First-principles data

When an In atom (bonded to 5 O; 3.84 Å from the defect) at an O vacancy holding one H (charge -1; as H on metal; the missing O was bonded to 1 In, 2 Ga and 1 Zn; nearest metals Zn at 1.8 Å, Ga at 2.2 Å, Ga at 2.4 Å, In at 2.5 Å and Ga at 2.9 Å) in amorphous form of InGaZnO4 is calculated with r²SCAN (remark: not checked against measurements; a learned potential made the glass; it may ionize in a larger cell; metals trap two of the electrons, and in HSE06 such forms are almost never as stable as charge +1; includes a lasting rearrangement of the glass; without the cell's charged background, about 0.2 eV higher per unit of positive charge; with the core hole its sign may differ), the initial-state In 1s binding energy relative to the average for indium in the defect-free film is -0.18 eV and the ΔE_B(In 1s, initial state) with respect to the same site in the defect-free cell is 0.28 eV.
When a Hf atom (in C4H12HfO4; bonded to 4 O, and to Ge of the surface) of reacted Hf(OMe)4 (inserted into a surface Ge-Si bond) on Si0.5Ge0.5(100)-(2×1) with the dangling bond of every dimer atom saturated by one H (coverage 0.82 × 10¹⁴ cm⁻²) is calculated with PBEsol ΔSCF on r2SCAN+rVV10 geometries (remark: its lab check passed, but had no case like this; one random arrangement of the alloy; its calibration, in a metal, may not carry over; other products may be lower; less sure for a transition metal in a compound), the hafnium 4f7/2 ionisation energy referred to the adsorbate-free surface's vacuum level after calibration against a single measured line is 20.51 eV.
When the reaction O-H* + Si(nPr)Cl3 → O-SiCl3* + C3H8 (first ligand exchange) on α-cristobalite SiO2(101) with 4.9 Q3 silanols (single Si-OH) per nm² (surface supercell of 1.63 nm²) is calculated with transition-state theory on ωB97M-V//r2SCAN+rVV10 with a CCSD(T) cluster correction (remark: r2SCAN+rVV10 missed its lab check on barriers), the log10 of the rate constant in s⁻¹ from the adsorbed state at 300 °C is -6.7 and the log10 of the rate constant in s⁻¹ from the adsorbed state at 400 °C is -4.0.
We ran B2GP-PLYP-D3(BJ)//ωB97X-D3(BJ) on the gas-phase dissociative electron attachment e⁻ + IrCp(CO)(N2) → IrCp(CO)⁻ + N2 (remark: not checked against measurements) and found that its 0 K thermochemical threshold energy is -0.17 eV.
We ran a mean-field microkinetic model on RPBE//rev-vdW-DF2 (worse than guessing on published processes) on thermal ALD, film: NbSi2, starting surface: NbSi2(10-12), Si-terminated, pulse sequence: NbF5, SiH3CH3 (doses: 10 Pa for 2 s then 100 Pa for 10 s, with 5 s purges) (remark: this model missed its lab check; saturation is unsure, as dense layers rebuild the surface; no growth of NbSi2, with solid SiC favoured; that may be false, as this functional puts deposition too far uphill) and found that its net number of Nb atoms deposited per unit area per cycle at 400 °C is 0.00 atoms/nm² and its net number of Si atoms deposited per unit area per cycle at 400 °C is 0.00 atoms/nm².
We ran r2SCAN + Boltzmann transport with a constant mean free path on Pt2NiGe (Fmmm) (r2SCAN structure, axes a < b < c) (remark: this method missed its lab check; the mean Hall coefficient's sign depends on the scattering that is assumed; the bands' parts of the mean Hall coefficient nearly cancel, so unequal scattering could change even its sign) and found that its ordinary R_H (B ∥ a, B → 0, 295 K) is 9.22 ×10⁻¹⁰ m³/C, its ordinary low-field Hall coefficient R_H for B ∥ b at 295 K (negative for electrons) is 3.79 ×10⁻¹⁰ m³/C, its weak-field ordinary Hall constant at 295 K for a c-axis field (positive if hole-like) is 2.52 ×10⁻¹⁰ m³/C and its ordinary ⟨R_H⟩ (295 K, B → 0, orientation average) is 5.18 ×10⁻¹⁰ m³/C.
When an O atom (bonded to 4 In; to 3 In without the defect; 2.47 Å from the defect) at an O vacancy (charge +2; the missing O was bonded to 2 In and 1 Ga; nearest metals In at 2.1 Å, In at 2.2 Å, Ga at 2.2 Å, In at 3.2 Å and In at 3.9 Å) in amorphous In-Ga-Zn-O (In:Ga:Zn = 4:1:1) is calculated with r²SCAN (remark: such values missed their lab check; a learned potential made the glass), the ¹⁷O quadrupole coupling C_Q (eQV_zz/h) is 2.89 MHz and the electric field gradient asymmetry parameter is 0.64.
When a shorted capacitor of polar (Pca21) Hf0.5Zr0.5O2 (111) between Mo-ended MoN(0001) electrodes (6 cation planes thick, ordered alloy, NiAs-type MoN strained to fit the film, abrupt single-domain model, polarization counted from cubic fluorite, at the interface that the polarization points toward) is calculated with r2SCAN+rVV10 (remark: not checked against measurements; the electrode is strained by up to 5.4%), the interfacial Hf–Mo contact density (Hf in the film, Mo in the electrode) is 17.7 per nm², the shortest Hf(film)–Mo(electrode) distance is 2.90 Å and the average Hf(film)–Mo(electrode) bond length is 3.34 Å.
We ran r2SCAN ΔSCF on r2SCAN+rVV10 geometries on a C atom (in C3H10NSi; bonded to 3 H and Si; one of 3 alike) of reacted SiMe3(NHSiMe3) (split into C3H9Si (on O) and C3H10NSi (on Zr)) on clean monoclinic ZrO2(-111) surface (coverage 0.75 × 10¹⁴ cm⁻²) (remark: its lab check passed, but had no case like this; other products may be lower) and found that its carbon 1s ionisation energy referred to the adsorbate-free surface's vacuum level after calibration against a single measured line is 289.11 eV.
We ran r2SCAN+rVV10//rev-vdW-DF2 on Cl adatom on Ru(0001) precovered with 7.9 Cl atoms per nm² (A = 1.02 nm²) (remark: the same calculation in rev-vdW-DF2 missed its lab check on clean surfaces) and found that its surface binding energy of the adsorbate, E_b (negative if bound) is -2.60 eV and its change in adsorption energy relative to the clean surface (positive = weaker binding) is 1.60 eV.
We ran r2SCAN on r2SCAN+rVV10 geometries on one N2 molecule in amorphous HfO2 (remark: not checked against measurements; a learned potential made the glass; for the intact gas, which may also react with the glass; in some cells the gas reacts beyond the saddle, or a lower path may be missing, or the gas is partly an ion, which semilocal DFT favours, or the gas only turns or shifts at the saddle) and found that its energy barrier for permeation from the gas phase to the highest saddle point on the most favourable path through the glass, median across 5 simulation cells is 5.16 eV and its median migration energy E_m of 5 model cells (deepest site to the peak of the lowest-barrier path across the glass) is 3.49 eV.
We ran r2SCAN with semicore states on a Ga atom (bonded to 4 O at 1.83 to 1.86 Å) in amorphous In-Ga-Zn-O (In:Ga:Zn = 2:2:1) (quenched, defect-free, sample ID 1) (remark: such values missed their lab check; a learned potential made the glass) and found that its ⁷¹Ga C_Q is -15.2 MHz.
We ran PBEsol ΔSCF on r2SCAN+rVV10 geometries on an Al atom (bonded to 3 H and N) of gaseous trihydrido(trimethylamine)aluminium (AlH3(NMe3)) (molecule in vacuo) (remark: its lab check passed, but lacked some of these elements) and found that its Al 2p3/2 BE shift from Al with 3 bonded Cl neighbors in AlCl3 vapor is -3.98 eV.
We ran PBEsol at r2SCAN's lattice on Li on Zn's site next to N on O's site in wurtzite ZnO (P63mc) (charge -1, C3v symmetry, local vibrational mode: the highest of 4, 2-fold degenerate) (remark: its lab check passed, but had no case like this) and found that its harmonic wavenumber is 617 cm-1.
When the aqueous conversion of [Cu(CO3)(H2O)2]⁻ (T-shaped, singlet, ligand bound by 1 O) to [Cu(HCO3)(OH)]⁻ (linear, singlet, ligand bound by 1 O, protonated at O) (balanced by liquid water; ligand, in any protonation state: carbonate) is calculated with r2SCAN-D4/SMD//B3LYP-D4 with no outer waters (remark: not checked against measurements), the ΔG°(25 °C) is -18.8 kJ mol⁻¹.
When the complex formed by H at an interstitial site and N substituting for C in 4H-silicon carbide (4H polytype, charge 0, on the C site with 4 Si at 1.89 Å, atom: Si with 1 H at 1.66 Å, 3 C at 1.89 to 1.96 Å and 1 N at 1.93 Å, 1.7 Å from the defect) is calculated with r2SCAN ΔSCF (remark: such values missed their lab check; the frozen core may make Si's shifts 10 to 20% too large), the ΔE_B(Si 2p) relative to the same site in the perfect lattice is 0.44 eV, the Si 2p XPS chemical shift vs. the mean of all silicon sites in the defect-free crystal is 0.46 eV, the initial-state component of the silicon 2p XPS chemical shift, referenced to the same crystallographic site in the defect-free host is 0.49 eV and the core-hole screening component of the silicon 2p XPS chemical shift vs. the same crystallographic site in the defect-free crystal is -0.05 eV.
When an O atom (bonded to 3 Ga; 3.52 Å from the defect) at an O vacancy (charge +2; the missing O was bonded to 3 Ga; nearest metals Ga at 2.3 Å, Ga at 2.4 Å, Ga at 2.7 Å, Ga at 3.0 Å and Ga at 3.3 Å) in amorphous form of Ga2O3 is calculated with LAK on r2SCAN geometries (remark: such values missed their lab check; a learned potential made the glass), the ¹⁷O quadrupole coupling C_Q (eQV_zz/h) is 4.43 MHz.
We ran ωB97M-V//ωB97X-D3(BJ) on the gas-phase dissociative electron attachment e⁻ + 1-C6H12 → nPr + allyl⁻ (parent molecule: 1-hexene, allyl: allyl radical) (remark: not checked against measurements) and found that its 0 K thermochemical threshold energy is 2.64 eV.
When gaseous Mo(EtCp)2 (name: bis(ethylcyclopentadienyl)molybdenum) is calculated with B2GP-PLYP-D3(BJ)//ωB97X-D3(BJ) (remark: the singlet is spin-contaminated, so the true gap is probably about twice this), the relative electronic energy of the singlet (triplet = 0) is 0.26 eV.
We ran optB88-vdW//rev-vdW-DF2 on the reaction NiCp(NO)(g) + AlH(CH3)2(g) → NiAl(s) + CpH(g) + HCN(g) + CO(g) + 5/2 H2(g) (remark: this method missed its lab check, putting depositions too far uphill) and found that its reaction energy (electronic) is -0.35 eV, its ΔG at 200 °C with each gas at 1 bar is -2.76 eV, its ΔG at 300 °C with each gas at 1 bar is -3.18 eV and its ΔG at 400 °C with each gas at 1 bar is -3.60 eV.
We ran r2SCAN+rVV10//rev-vdW-DF2 on adsorbed CH3CCH on ε-TaN(10-11) (N termination) (remark: the same calculation in rev-vdW-DF2 missed its lab check) and found that its surface binding energy of the adsorbate, E_b (negative if bound) is -3.88 eV and its formation energy with CH4(g) and H2(g) as reference states is 1.43 eV.
When Pt substituting for Al in cubic ruthenium aluminide (Pm-3m) is calculated with RPBE + defect scattering theory (remark: not checked against measurements), the Δρ_0/c in the dilute limit is 7.08 μΩ cm per at.%.
We ran r2SCAN+rVV10 on one Cl2 molecule in organosilicate glass (SiCOH) with two methyl groups to three Si (modelled as Si27C18O45H54) (at one cell's bottleneck, centred 1.96 Å from the nearest atom of the undisturbed glass, closest contact Cl to H 2.62 Å, at the transition state) (remark: the glass is a bond-switching model; for the intact gas, which may also react with the glass; a lower path may be missing) and found that its molecular Bader charge is -0.01 e, its molecular bond distance d_mol is 1.979 Å, its maximum host-atom displacement is 1.64 Å and its glass strain energy is 0.36 eV.
We ran ωB97M-V//ωB97X-D3(BJ) on gaseous RuO3F2 (name: difluorotrioxoruthenium) (remark: spin-contaminated) and found that its F 2p contribution to the orbital from which the electron is removed in vertical ionisation is 54 %, its O 2p contribution to the orbital from which the electron is removed in vertical ionisation is 25 %, its Ru 4d contribution to the orbital from which the electron is removed in vertical ionisation is 19 % and its hole-orbital RMS radius (vertical ionisation) is 1.7 Å.